Within PBEsol on rescaled r²SCAN geometries, a free-standing 0.45 nm thick (110) film of W (Im-3m) (2 atomic layers) is found to have a N(E_F) of 0.962 states/(eV atom).

A substrate-free layer, 0.67 nm thick, parallel to the (110) plane of Rh (#225) (5 monolayers) was studied in RPBE on rescaled r²SCAN geometries (remark: functionals differ widely on its moments), where its N(E_F) equals 2.05 states/(eV atom).

Within r²SCAN on rescaled PBEsol geometries, a free-standing 0.58 nm diameter [0001] nanowire of Co (P63/mmc) (10 atoms per repeat) (remark: a lower magnetic state may have been missed; another spin state competes) is found to have a N(E_F) of 0.569 states/(eV atom).

Antisite disorder in Al2Ti (Cmmm) (long-range order parameter -0.01, where 1 is ordered and 0 random) was studied in r²SCAN on PBEsol geometries (remark: run without spin, though such a defect may be magnetic), where its N(E_F) equals 0.68 states/(eV atom) and its energy per atom relative to the perfect crystal equals 0.229 eV atom⁻¹.